Al3Cr4Ta (#123) by DFT-PBEsol → bulk modulus K 149 GPa
CuSbTe2 (#65) by DFT-r2SCAN → bulk modulus K 59 GPa
CoP2O6 (P-31m) by DFT-PBEsol (remark: not the ground state) → bulk modulus K 203 GPa
AlCuZr2 (#123) by DFT-PBEsol → bulk modulus K 118 GPa